Calculated properties

We ran r²SCAN on an O atom (bonded to 2 Ga and 1 Zn; 3.77 Å from the defect) at interstitial H (charge +1; as a hydroxyl; nearest metals Zn at 2.5 Å, In at 2.6 Å, Zn at 2.6 Å, Ga at 2.7 Å and Zn at 2.9 Å) in low-density amorphous InGaZnO4 (5.53 g/cm³) (remark: such values missed their lab check; a learned potential made the glass; the structure isn't a minimum in HSE06; includes a lasting rearrangement of the glass) and found that its quadrupole coupling C_Q of ¹⁷O is 6.24 MHz and its field-gradient asymmetry η is 0.30.